First-principles data

crystal  theory  remark  result
a-Ge₂SbSe₇  r2SCAN with HSE06's shift  a learned potential made the glass; this method failed a lab check: Tauc gap, between like materials  theoretical E_Tauc 1.67 eV
a-Si-B-P-O (cation ratio Si:B:P = 59:31:10)  r2SCAN with HSE06's shift  a learned potential made the glass  theoretical E_Tauc 8.21 eV; n (λ = 633 nm) 1.460
a-Si-Al-B-Ca-O (cation ratio Si:Al:B:Ca = 39:26:18:17)  r2SCAN with HSE06's shift  a learned potential made the glass  theoretical E_Tauc 6.74 eV; n (λ = 633 nm) 1.554
amorphous Si52B24Zn24 oxide  r2SCAN with HSE06's shift  a learned potential made the glass  theoretical E_Tauc 5.30 eV; n (λ = 633 nm) 1.528
a-Si₃₄.₇O₅₆.₈N₈.₅  r2SCAN with HSE06's shift  a learned potential made the glass  theoretical E_Tauc 6.22 eV; n (λ = 633 nm) 1.548
amorphous Hf94Ti6 oxide  r2SCAN with HSE06's shift  a learned potential made the glass  theoretical E_Tauc 4.64 eV; n (λ = 633 nm) 2.104
a-Si-Al-Y-O (cation ratio Si:Al:Y = 52:29:19)  r2SCAN with HSE06's shift  a learned potential made the glass  theoretical E_Tauc 6.60 eV; n (λ = 633 nm) 1.639
a-Si₂₆.₁Mg₁₅.₃O₄₁N₁₇.₆  r2SCAN with HSE06's shift  a learned potential made the glass  theoretical E_Tauc 5.33 eV; n (λ = 633 nm) 1.704
amorphous germanium-antimony-selenium (49 at.% Ge, 15 at.% Sb and 36 at.% Se)  r2SCAN with HSE06's shift  a learned potential made the glass; this method failed a lab check: Tauc gap, between like materials  theoretical E_Tauc 0.624 eV
a-Si-La-Ti-O (cation ratio Si:La:Ti = 50:33:17)  r2SCAN with HSE06's shift  a learned potential made the glass  theoretical E_Tauc 4.42 eV; n (λ = 633 nm) 1.827
a-Zr-La-O (cation ratio Zr:La = 68:32)  r2SCAN with HSE06's shift  a learned potential made the glass  theoretical E_Tauc 5.19 eV; n (λ = 633 nm) 2.140
amorphous germanium-selenium-sulfur (17 at.% Ge, 55 at.% Se and 28 at.% S)  r2SCAN with HSE06's shift  a learned potential made the glass; this method failed a lab check: Tauc gap, between like materials  theoretical E_Tauc 1.89 eV
amorphous Ba-doped Ta₂O₅ (20 cation % Ba)  r2SCAN with HSE06's shift  a learned potential made the glass  theoretical E_Tauc 4.81 eV; n (λ = 633 nm) 2.002
amorphous Ti91Te9 oxide  r2SCAN with HSE06's shift  a learned potential made the glass  theoretical E_Tauc 3.73 eV; n (λ = 633 nm) 2.423
amorphous germanium-arsenic-antimony-selenium (28 at.% Ge, 22 at.% As, 5 at.% Sb and 45 at.% Se)  r2SCAN with HSE06's shift  a learned potential made the glass; this method failed a lab check: Tauc gap, between like materials  theoretical E_Tauc 1.10 eV
amorphous Si31As19Se37Te13  r2SCAN with HSE06's shift  a learned potential made the glass; this method failed a lab check: Tauc gap, between like materials  theoretical E_Tauc 1.73 eV
amorphous Zn52In28W20 oxide  r2SCAN with HSE06's shift  a learned potential made the glass  theoretical E_Tauc 3.25 eV; n (λ = 633 nm) 2.073
a-Si₂₁.₃Al₇.₆Ba₇.₂Ca₄O₄₉.₁N₁₀.₈  r2SCAN with HSE06's shift  a learned potential made the glass  theoretical E_Tauc 5.48 eV; n (λ = 633 nm) 1.691
a-Si-K-Y-O (cation ratio Si:K:Y = 67:17:16)  r2SCAN with HSE06's shift  a learned potential made the glass  theoretical E_Tauc 6.38 eV; n (λ = 633 nm) 1.565
a-Pb-Bi-Te-O (cation ratio Pb:Bi:Te = 50:30:20)  r2SCAN with HSE06's shift  a learned potential made the glass  theoretical E_Tauc 2.94 eV; n (λ = 633 nm) 2.302
amorphous Zn60Ga20W20 oxide  r2SCAN with HSE06's shift  a learned potential made the glass  theoretical E_Tauc 3.59 eV; n (λ = 633 nm) 1.996
a-HZO (Zr:Hf = 61:39)  r2SCAN with HSE06's shift  a learned potential made the glass  theoretical E_Tauc 5.18 eV; n (λ = 633 nm) 2.150
amorphous germanium-antimony-tellurium-selenium (21 at.% Ge, 15 at.% Sb, 29 at.% Te and 35 at.% Se)  r2SCAN with HSE06's shift  a learned potential made the glass; this method failed a lab check: Tauc gap, between like materials  theoretical E_Tauc 1.01 eV
amorphous La50Zr50 oxynitride with 50% N  r2SCAN with HSE06's shift  a learned potential made the glass  theoretical E_Tauc 2.96 eV; n (λ = 633 nm) 2.473
amorphous germanium-arsenic-antimony-tellurium (11 at.% Ge, 39 at.% As, 20 at.% Sb and 30 at.% Te)  r2SCAN with HSE06's shift  a learned potential made the glass; this method failed a lab check: Tauc gap, between like materials  theoretical E_Tauc 0.611 eV
a-Ti-Pb-O (cation ratio Ti:Pb = 73:27)  r2SCAN with HSE06's shift  a learned potential made the glass  theoretical E_Tauc 3.71 eV; n (λ = 633 nm) 2.412
a-Si-B-O (cation ratio Si:B = 57:43)  r2SCAN with HSE06's shift  a learned potential made the glass  theoretical E_Tauc 8.27 eV; n (λ = 633 nm) 1.463
a-Si₂₉.₉Al₉.₁Zr₂.₅O₁₈.₁N₄₀.₃  r2SCAN with HSE06's shift  a learned potential made the glass  theoretical E_Tauc 3.86 eV; n (λ = 633 nm) 1.972
amorphous Ge50Sb10Sn10Te30  r2SCAN with HSE06's shift  a learned potential made the glass; this method failed a lab check: Tauc gap, between like materials  theoretical E_Tauc 0.251 eV
a-Si-B-Zr-O (cation ratio Si:B:Zr = 59:24:17)  r2SCAN with HSE06's shift  a learned potential made the glass  theoretical E_Tauc 6.04 eV; n (λ = 633 nm) 1.591
amorphous germanium-antimony-tellurium (16 at.% Ge, 20 at.% Sb and 64 at.% Te)  r2SCAN with HSE06's shift  a learned potential made the glass; this method failed a lab check: Tauc gap, between like materials  theoretical E_Tauc 0.468 eV
amorphous germanium-arsenic-antimony-tellurium (37 at.% Ge, 22 at.% As, 11 at.% Sb and 30 at.% Te)  r2SCAN with HSE06's shift  a learned potential made the glass; this method failed a lab check: Tauc gap, between like materials  theoretical E_Tauc 0.358 eV